First-principles data

Formula, Symmetry, System, Theory, Remark, Result
Ge4SeS3, P-1, "Si_Ge defect, ordered alloy, Wyckoff position 2i, coordinated by 3 S at an average distance of 2.44 Å", hybrid DFT (HSE06), a charge may not be stable, charge-state transition level (+/2+) referenced to the VBM 0.00 eV; charge-state transition level (+/2+) under the CBM 1.63 eV; charge-state transition level (0/+) referenced to the VBM 0.09 eV; charge-state transition level (0/+) under the CBM 1.54 eV
added Mo atom in a-Ge2As3Se5, -, averaged over cells with only the lowest-energy site of each counted, DFT (r2SCAN), not checked against measurements; a learned potential made the glass; the guest binds to a flaw of the glass in some cells, charge-state transition level (+/3+) referenced to the VBM 0.08 eV; charge-state transition level (0/+) referenced to the VBM 0.13 eV
HfSiO4, I41/amd, Na_Si defect, r2SCAN with HSE06 band edges, the host's gap may be too narrow; the carriers probably lie mostly on the host's atoms, charge-state transition level (2+/3+) referenced to the VBM 0.88 eV; charge-state transition level (2+/3+) under the CBM 6.37 eV; charge-state transition level (+/2+) referenced to the VBM 1.24 eV; charge-state transition level (+/2+) under the CBM 6.00 eV; charge-state transition level (0/+) referenced to the VBM 1.73 eV; charge-state transition level (0/+) under the CBM 5.51 eV
1T-HfS2, P-3m1, K on Hf's site, DD-RSH-CAM, a lower state may be missing, charge-state transition level (3-/-) referenced to the VBM 1.09 eV; charge-state transition level (3-/-) under the CBM 0.98 eV
an extra Ga atom in amorphous Ga2O3, -, mean over cells' lowest sites, r2SCAN+rVV10 on r2SCAN geometries, "not checked against measurements; a learned potential made the glass; charge or spin leaves the guest in some cells; a charge between them is left out, as it didn't stay on the guest", charge-state transition level (+/3+) referenced to the VBM 2.00 eV
ZrHfO4, Pc, "Ge_Hf defect, spin magnetic moments of 1 and 0 μB in charge states +1 and 0, respectively", hybrid DFT (HSE06), the host itself traps this carrier about as well, charge-state transition level (0/+) referenced to the VBM 0.68 eV; charge-state transition level (0/+) under the CBM 4.94 eV
zinc-blende ZnSe, F-43m, C on Zn's site, r2SCAN with HSE06 band edges, a charge may not be stable; the host's gap may be too narrow, charge-state transition level (0/+) referenced to the VBM 1.19 eV; charge-state transition level (0/+) under the CBM 1.23 eV; charge-state transition level (-/0) referenced to the VBM 1.23 eV; charge-state transition level (-/0) under the CBM 1.19 eV; charge-state transition level (2-/-) referenced to the VBM 2.24 eV; charge-state transition level (2-/-) under the CBM 0.18 eV
antiferrodistortive TiSrO3, -, "Zn_Ti defect, spin magnetic moments of 1 and 0 μB in charge states -1 and -2, respectively", hybrid DFT (HSE06), one charge is never the lowest (negative U); depends on the cell's size; the host itself traps this carrier about as well; may include a distortion of the host itself, charge-state transition level (2-/-) referenced to the VBM 0.32 eV; charge-state transition level (2-/-) under the CBM 3.03 eV
zinc-blende GaP, F-43m, "P on Ga's site, net spin 0 μB at charge 0 and 1 μB at charge -1", DD-r2SCAN, -, charge-state transition level (-/0) referenced to the VBM 1.94 eV; charge-state transition level (-/0) under the CBM 0.42 eV
added Au atom in a-InGaZnO4, -, averaged over cells with only the lowest-energy site of each counted, DFT (r2SCAN), not checked against measurements; a learned potential made the glass, charge-state transition level (+/3+) referenced to the VBM 0.22 eV
monoclinic HfO2, P21/c, "Lu_Hf–W_Hf complex, lowest-energy configuration for each charge state", hybrid DFT (HSE06), not checked against measurements, charge-state transition level (0/+) referenced to the VBM 3.04 eV; pressure coefficient of ε(+1/0) − EV 5 meV/GPa; rate of change with pressure of EC − ET for the (+1/0) level -5 meV/GPa
Si-I, -, "Ge_Si–Cu_i complex, spin magnetic moments of 0 and 1 μB in charge states +1 and 0, respectively", hybrid DFT (HSE06), depends on the cell's size, charge-state transition level (0/+) referenced to the VBM 1.05 eV; charge-state transition level (0/+) under the CBM 0.09 eV
wurtzite GaN, -, "O_N–Va_Ga complex, spin magnetic moments of 1 and 0 μB in charge states -1 and -2, respectively", DD-r2SCAN, -, charge-state transition level (2-/-) referenced to the VBM 2.13 eV; charge-state transition level (2-/-) under the CBM 1.56 eV
Zn3MgSe4, P-43m, "Cr_Mg defect, alloy with an ordered atomic arrangement", hybrid DFT (HSE06), less sure for a partly filled d or f shell; the host's gap may be too narrow; this method missed its lab check, charge-state transition level (0/+) referenced to the VBM 0.61 eV; charge-state transition level (0/+) under the CBM 2.03 eV; charge-state transition level (-/0) referenced to the VBM 2.34 eV; charge-state transition level (-/0) under the CBM 0.30 eV
bixbyite Sc2O3, -, "Va_Sc defect, Sc site surrounded by 6 O atoms averaging 2.12 Å away, m_tot(q = 0) = 1 μB, m_tot(q = -1) = 0 μB", DFT (r2SCAN), one charge is never the lowest (negative U); this method missed its lab check, charge-state transition level (-/0) referenced to the VBM 1.21 eV; charge-state transition level (-/0) under the CBM 3.23 eV
inner-site N_S defect in an isolated TiS3 monolayer, -, -, hybrid DFT (HSE06), a charge is only barely stable; such values missed their lab check, charge-state transition level (0/+) referenced to the VBM 0.13 eV; charge-state transition level (0/+) under the CBM 0.96 eV; vacuum-referenced (+1/0) charge transition level -5.64 eV